Calculated properties

According to r2SCAN with semicore states, an O atom (bonded to 1 In, 1 Ga and 1 Zn at 1.79 to 2.13 Å) in a-InGaZnO (In:Ga:Zn = 1:1:2) (defect-free, melt-quenched sample 2) (remark: such values missed their lab check; a learned potential made the glass) has a ¹⁷O QCC (C_Q) of 5.65 MHz.
According to PBE0-D3(BJ), the gas-phase reaction BH2(NHMe) → BH3 + HN=CH2 (remark: not checked against measurements; the saddle lies below the separated products) has a Δ‡H at 298 K (one step) of 234.5 kJ mol⁻¹ and a ΔS‡ (298 K, 1 bar), one step of 1 J/(mol K).
According to ωB97M-V/SMD//B3LYP-D4, the second intermediate (Int2) for OH⁻ attack on Ge(OH)F2-OGe(OH)3 (a cluster representing GeO2) leading to Ge–O bond rupture in water (3 further explicit waters, etchant at 1 mol/L, associative path; at this point: adduct) has a Ge-O WBO (bond to leaving group) of 0.78, an IAO atomic charge at the Ge centre of 1.83 e and an IAO partial charge of the leaving oxygen atom of -0.95 e.
At the HSE06 level, a Si dangling bond (backed by one Ge, one O and one Si) with added O near the interface of HfO2/SiO2 on Si0.75Ge0.25(001) strained to Si (0.6 Å into the Si0.75Ge0.25 from interface 1, its upper (001) face against SiO2) (remark: one site in one model; one charge is only metastable; a lower structure may be missing; the passivant also bonds to other atoms; this method missed its lab check) shows a 0/-1 CTL relative to the Si0.75Ge0.25 VBM of -0.36 eV.
At the r2SCAN level, the Σ31 (651)[-111] symmetric tilt grain boundary in fcc Rh (remark: not checked against measurements) shows a separation energy of 3.95 J/m2.
According to r2SCAN+rVV10, the reaction AlCl3(g) → AlCl2* + Cl* (dissociative adsorption; AlCl2 goes to the N atom and Cl to the Ga atom) at two bonded surface atoms (bare Ga and bare N) on bare GaN(11-20) (in-plane supercell area of 1.14 nm²) (remark: charges from the smooth valence density) has a q_Bader(reacting N) at the TS of -1.83 e, a q_Bader(reacting Ga) at the TS of 1.62 e, a q_Bader(reacting Al) at the TS of 2.34 e and a q_Bader(reacting Cl) at the TS of -0.62 e.
At the PBEsol at r2SCAN's lattice level, P on Si's site next to interstitial C in 4H-SiC (space group P63mc) (4H polytype, charge 0, Cs symmetry) shows a C-C bond distance at the defect site of 1.402 angstrom and a d_min(P–C) at the defect of 1.675 angstrom.
According to r2SCAN+rVV10, CH3CH2SH on clean W(110) (coverage 0.88 per nm², reacted: split into C2H5S (on W) and H (on W), 1 S-H bond opened) (remark: this method missed its lab check; other products may be lower) has a reactive adsorption energy relative to the gas-phase molecule (negative = exothermic) of -3.74 eV.